crystal & symmetry & case & functional & work function [eV] \\
\hline
Lu2PtN2 & I4/mmm, No. 139 & (110) surface & DFT (r2SCAN) & 3.36 \\
Hf2Rh3Cd & P-3m1, No. 164 & (11-20) surface & DFT (r2SCAN) & 4.38 \\